bare Ru(0001) versus amorphous Si3N4 with 4.3 F and 4.3 NH per nm², initial uptake of tricarbonyl(trimethylenemethane)ruthenium after the inhibitor (dimethylamino)trimethylsilane (100 Pa; a layer with a one-molecule gap in each cell wherever it stays), precursor at 10 Pa by transition-state theory on optB88-vdW//r²SCAN+rVV10 (no better than guessing on published processes) (remark: r2SCAN+rVV10 missed its lab check on sticking probabilities; first steps on ideal surfaces, not a film's selectivity; one patch of a glass that a learned potential made; the slab has a lower form; this approach missed its lab check on selectivity; uptake on Ru(0001) may be too high; uptake on fluorinated Si3N4 may be too low) -> log10 of the uptake rate on Ru(0001) over that on fluorinated Si3N4 (150 °C) 12.7